DFT results

YLa<sub>2</sub>Mg (C2/m) by DFT (PBEsol) (remark: doubtful: it relaxed to a cell whose proportions differ from the given one's by over 8%) → near-Fermi-level density of states (DOS, window half-width ≈ 0.2 eV) 1.195 states/eV per atom, shear modulus (VRH average) 21.11 GPa, VRH Young's modulus 52.53 GPa, elastic tensor component C<sub>11</sub> 58.17 GPa, elastic tensor component C<sub>12</sub> 14.48 GPa, elastic tensor component C<sub>13</sub> 29.69 GPa
MoHf<sub>2</sub>Si<sub>2</sub> (P4/mbm) by DFT (PBEsol) → near-Fermi-level density of states (DOS, window half-width ≈ 0.2 eV) 0.316 states/eV per atom
Fe<sub>2</sub>Mg(10-10) surface (P6<sub>3</sub>/mmc), film thickness 12.4 Å by HSE06 hybrid DFT (remark: doubtful: the cells may be in different spin or electronic states, so their differences needn't come from the stated change) → near-Fermi-level density of states (DOS, window half-width ≈ 0.2 eV) 0.301 states/eV per atom, DOS spin polarization near E<sub>F</sub> 9.58 %, highest spin magnetic moment among all atomic sites 3.293 Bohr magnetons
Y5Ag (P4/mmm) by WC → near-Fermi-level density of states (DOS, window half-width ≈ 0.2 eV) 1.542 states/eV per atom
ZnRh<sub>4</sub>Sc<sub>3</sub> (R-3m) by AM05 → near-Fermi-level density of states (DOS, window half-width ≈ 0.2 eV) 0.297 states/eV per atom
ordered PdIn<sub>0.5</sub>Ga<sub>0.5</sub>(110) surface (P4/mmm), film thickness 10.9 Å by HSE06 hybrid DFT → near-Fermi-level density of states (DOS, window half-width ≈ 0.2 eV) 0.269 states/eV per atom
PtZr<sub>2</sub>Ge, (010)-cut slab, thickness ≈ 8 Å, indices referred to the ordered cell, Pd substituted for the outermost Pt by DFT (PBEsol) → near-Fermi-level density of states (DOS, window half-width ≈ 0.2 eV) 0.825 states/eV per atom
Cu<sub>2</sub>NiRu(11-20) surface (R3m), film thickness 5.1 Å by r2SCAN meta-GGA (remark: doubtful: the cells may be in different spin or electronic states, so their differences needn't come from the stated change) → near-Fermi-level density of states (DOS, window half-width ≈ 0.2 eV) 1.151 states/eV per atom